K2Na2TiTe4 [C222], +2% biaxial strain in the (100) plane, other dimensions held
functional: r²SCAN
remark: without LO-TO splitting
highest optical phonon frequency at Γ: 288 1/cm

La2O2Se [P-3m1]
functional: GGA-PBEsol
remark: without LO-TO splitting
highest optical phonon frequency at Γ: 387 1/cm